Calculated properties

monoclinic HfO₂, C_O defect, charge -1, spin 1/2, on the O site with 4 Hf at a mean 2.20 Å, about C1 symmetry, nucleus: Hf with 6 O at 2.08 to 2.24 Å and 1 C at 2.20 Å, 2.2 Å from the atom with the most spin by PBEsol on HSE06 geometries (remark: this charge is never the stable one; the isotropic part lacks core polarization) → ¹⁷⁷Hf Fermi contact hyperfine interaction -15.6 MHz, axial part (A∥ − A_iso)/2 of the ¹⁷⁷Hf hyperfine tensor -0.49 MHz